Calculated properties

r2SCAN+rVV10 run on Si(111), with one H on each top Si atom, etch step H2O2(g) → OH (on its neighbour Si) + OH (on the site's own Si), with the surface's Si-Si (the named bond) parted, which frees SiF3(OH) (the first reaction of H2O2 near the Si-Si back bond of (*Si)SiF3; once the site has reacted with 2 HF), 1.15 nm² cell finished: zero-point correction to the activation barrier (from the adsorbed state) = -0.06 eV, zero-point correction to the transition-state energy (relative to the separated reactants) = -0.01 eV, zero-point correction to the adsorption energy before reaction = 0.05 eV, zero-point correction to the reaction energy (from the separated reactants to the product) = 0.06 eV